First-principles data

a Cu(111) coating on SrMoO4(001) was studied in r2SCAN+rVV10, where its vertical distance across the interface equals 2.15 Å.
cubic ScAl3(111) grown on tetragonal Ba2HfS4(001) was studied in r2SCAN+rVV10 (remark: this method failed a lab check: work of separation), where its work of separation per unit area equals 0.89 J/m^2.
Within r2SCAN with HSE06 band edges, an Y3Si5 contact to c-BN(110) (remark: this method failed its lab check) is found to have an n-SBH of 2.66 eV and a p-SBH of 3.13 eV.
amorphous Si0.9Sc0.1O1.95 on InAlAs2 was studied in r²SCAN (remark: a learned potential made the glass; this method failed its lab check), where its dielectric film density equals 2.341 g cm⁻³ and its gate dielectric optical permittivity ε_opt equals 2.259.